Simulation summary

With r2SCAN, we obtain for NpIr2 (Fd-3m) a states at Fermi level with spin-orbit coupling of 1.25 per eV per atom.
Calculations on AmYN2 (R-3m, No. 166) with r2SCAN yield a permittivity at 633 nm (ε1) of 4.7 and a permittivity at 633 nm (ε2) of 5.2.
Calculations on Ba2AsI (R-3m) with r²SCAN+rVV10 yield a distance to the next valence band of 0.00 eV.
Calculations on Cu15Rh2Y2 (R-3m, No. 166) with r2SCAN yield a formation energy of -0.16 eV per atom.
With r²SCAN+rVV10, we obtain for Na3Tl2NbSe6 (C2/m) a wavelength (dip in reflectance) of 400 nm and a reflectance (dip in reflectance) of 18 %.
Calculations on PuTl2Br6 (P21/c, No. 14) with r²SCAN+U yield a nearest neighbours (Pu–Br) of 2.76 Å and a nearest neighbours (Tl–Br) of 3.34 Å.
Calculations on double perovskite Ti2MnCaO6 (P42mc, No. 105) with r²SCAN+U yield a bulk modulus of 186 GPa.
Calculations on Ru6Nb5Mg (Immm, No. 71) with r2SCAN yield a states at the Fermi level per eV per atom of its element (Nb 4d) of 0.74 and a states at the Fermi level per eV per atom of its element (Ru 4d) of 0.62.
With r²SCAN shifted to the HSE06 gap, we obtain for Na5GeAs3 (P21/c, No. 14) a refractive index at long wavelengths of 2.92, an electronic permittivity of 8.51, a refractive index at 589 nm of 3.35, a birefringence at long wavelengths of 0.064, a birefringence at 589 nm of 0.534 and an onset of direct absorption at 1 per μm of 1.36 eV.
Calculations on Pt2CoRb2Se4 (C2/m, No. 12) with r²SCAN+rVV10 yield a largest spin moment within a sphere of 1.11 μB.
Calculations on In3NpCl7 (Cm) with r²SCAN+rVV10 yield a hole mass (at 3° from c) of 0.70 m_e, a hole mass (along b) of 1.1 m_e and a hole mass (at 3° from the normal to the bc plane) of 2.7 m_e.
With r²SCAN+rVV10, we obtain for SnLa2P (Cmcm, No. 63) a colour CIELAB (L*) of 68, a colour CIELAB (a*) of -2, a colour CIELAB (b*) of 2 and a colour CIELAB (C*) of 3.